{"compound": "TaCoSr₂O₆", "space_group": "Fm-3m, cubic", "method": "Boltzmann equation in PBEsol", "orientation-averaged κ_lat at T = 300 K from PBEsol [W/(m K)]": 5.55}
{"compound": "cadmium germanium phosphide chalcopyrite", "method": "Boltzmann equation in PBEsol", "orientation-averaged κ_lat at T = 300 K from PBEsol [W/(m K)]": 13.4, "expt.": "thermal conductivity = 0.11 W/(cm K) (polycrystal, 298.2 K, n-type, stoichiometric)"}
{"compound": "hexagonal InGaO3", "space_group": "P63/mmc", "method": "Boltzmann equation in PBEsol", "orientation-averaged κ_lat at T = 300 K from PBEsol [W/(m K)]": 21.39}